{"compound": "zinc-blende AlAs", "system": "As vacancy neighboring H in an interstitial position, charge -2, atom: Al with 1 H at 1.84 Å, 2 Al at 2.66 to 2.67 Å and 3 As at 2.67 to 2.92 Å, part of the defect", "method": "PBEsol ΔSCF on r2SCAN geometries", "remark": "such values missed their lab check, which had only other elements; one k-point can split like atoms by about 0.3 eV", "EB(Al 2p) − EB(Al 2p, perfect crystal) [eV]": -1.01}
{"compound": "rhombohedral AlLaO3", "space_group": "R-3c", "system": "Mg-for-Al substitution neighboring an O vacancy, charge +1, atom: Al with 5 O at 1.77 to 1.87 Å, 2.1 Å from the defect", "method": "r2SCAN ΔSCF", "remark": "such values missed their lab check, which had only other elements", "EB(Al 2p) − EB(Al 2p, perfect crystal) [eV]": 0.24, "Al 2p initial-state CLS vs. defect-free bulk [eV]": 0.27, "screening contribution to the Al 2p binding-energy shift with respect to the pristine crystal [eV]": -0.03}
{"compound": "α-quartz GeO2", "space_group": "P3121", "system": "Al on Ge's site next to Y on Ge's site, charge 0, atom: Al with 4 O at 1.70 to 1.87 Å, part of the defect", "method": "PBEsol ΔSCF on r2SCAN geometries", "remark": "such values missed their lab check, which had only other elements", "Al 2p core-level binding energy shift relative to substitutional Al on the Ge site in charge state -1 [eV]": 1.53}
{"compound": "diamond-cubic Ge", "system": "substitutional Al impurity neighboring Li in an interstitial position, at the measured lattice, charge 0, atom: Al with 4 Ge at 2.41 to 2.49 Å and 1 Li at 2.55 Å, part of the defect", "method": "HSE06 ΔSCF on r2SCAN geometries", "remark": "such values missed their lab check, which had only other elements; one k-point can split like atoms by about 0.3 eV", "Al 2p core-level binding energy shift relative to substitutional Al on the Ge site in charge state -1 [eV]": 0.40}
{"compound": "HfSiO4", "space_group": "I41/amd", "system": "Al-for-Si substitution neighboring a P-for-Si substitution, charge 0, atom: Al with 4 O at 1.72 to 1.73 Å, part of the defect", "method": "r2SCAN ΔSCF", "remark": "such values missed their lab check, which had only other elements", "Al 2p core-level binding energy shift relative to substitutional Al on the Si site in charge state -1 [eV]": 0.29, "initial-state contribution to the Al 2p core-level shift relative to substitutional Al on the Si site in charge state -1 [eV]": 0.28, "final-state contribution to the Al 2p core-level shift relative to Al on the Si site in charge state -1 [eV]": 0.01}
{"compound": "slab of Al0.25Ga0.75N with Si3N4-covered polar faces", "system": "Al atom (bonded to 4 N at 1.89 to 1.91 Å; 3.3 Å from the defect's centre; 3.3 Å into the Al0.25Ga0.75N from the interface at the metal face (0001) of Al0.25Ga0.75N) at interstitial H (charge +1; 1.4 Å into the Al0.25Ga0.75N from the interface at the metal face (0001) of Al0.25Ga0.75N) in a stack", "method": "PBEsol ΔSCF on HSE06 geometries", "remark": "atoms' shifts narrowly missed their lab check; one small model of the interface; the frozen core made Al's shifts 12% off in test molecules", "Al 2p core-level shift (CLS) referenced to the same atom in the defect-free cell [eV]": 0.41, "contribution of initial-state effects to the aluminum 2p XPS shift compared with the same atom without the defect [eV]": 0.41, "final-state term of ΔEB(Al 2p) relative to the same atom in the defect-free model [eV]": 0.00}
{"compound": "amorphous Al2O3 on β-Ga2O3(-201)", "system": "Al atom (bonded to 2 F at 1.78 to 1.92 Å and 3 O at 1.78 to 1.83 Å; bonded to the added F; 0.6 Å into the amorphous Al2O3 from the interface) at an O vacancy with added 2 F (charge 0; 0.9 Å into the amorphous Al2O3 from the interface) in a stack", "method": "PBEsol ΔSCF on HSE06 geometries", "remark": "atoms' shifts narrowly missed their lab check; one small model of the interface; the glass has partly ordered; the frozen core made Al's shifts 12% off in test molecules", "Al 2p XPS peak shift toward higher binding energy from the average position inside the amorphous Al2O3 before the defect is introduced [eV]": 0.46, "initial-state part of ΔEB(Al 2p) w.r.t. the mean EB of interior sites in amorphous Al2O3 with the defect absent [eV]": 0.46, "screening contribution to the Al 2p binding-energy shift with respect to the average inside the a-Al2O3 without the defect [eV]": 0.00}
{"compound": "4H-SiC", "space_group": "P63mc", "system": "Al-for-Si substitution neighboring a vanadium-for-Si substitution, 4H polytype, charge 0, on the Si site with 4 C at 1.89 to 1.90 Å and the Si site with 4 C at 1.88 to 1.89 Å, atom: Al with 4 C at 1.96 to 2.03 Å, part of the defect", "method": "r2SCAN ΔSCF", "remark": "such values missed their lab check, which had only other elements", "Al 2p core-level binding energy shift relative to substitutional Al on the Si site in charge state -1 [eV]": 0.60, "initial-state contribution to the Al 2p core-level shift relative to substitutional Al on the Si site in charge state -1 [eV]": 0.66, "final-state contribution to the Al 2p core-level shift relative to Al on the Si site in charge state -1 [eV]": -0.06}